DFT results

When lithium bismuth niobium oxide (LiBi$_2$NbO$_6$) in R3 (R3 atomic arrangement with 67% mixed pairs) is calculated with HSE06 hybrid DFT (remark: doubtful: a label or description may not fit the structure that was computed), the optical transition energy (median) is 6.726 eV. When PbSnMgTe3 in C2 is calculated with HSE06 hybrid DFT, the optical transition energy (median) is 2.784 eV. We ran HSE06+D3(BJ) on CuF3 in C2/m (+4.5% shear strain between [010] and [001]) (remark: doubtful: the result may have an error that comes from the set-up or the analysis) and found that its optical transition energy (median) is 5.816 eV. We ran r2SCAN meta-GGA on β-AlAgO$_2$ (+0.5% strain applied along the [010] axis) and found that its optical transition energy (median) is 8.403 eV, its E$_{strained}$ − E$_{unstrained}$ is 0.090 meV/atom and its uniaxial stress (+ tensile, − compressive) is 0.510 GPa.